DFT results

Formula, Case, Functional, Remark, Solution energy (taking up monoclinic TaON and giving off monoclinic HfO2) [eV per Ta]
"substrate-free HfO2 film with a thickness of 6 cation layers, cut parallel to the (001) plane of the polar Pca21 crystal", "polar axis c, 1×2 cell, with 2 × (OH⁻ added on the positive face and H⁺ added on the negative face), doped with 1 Ta for Hf and 1 N for O per 52 Å² cell, dopants in the middle layers", r²SCAN on r²SCAN+rVV10 geometries, not checked against measurements, 0.507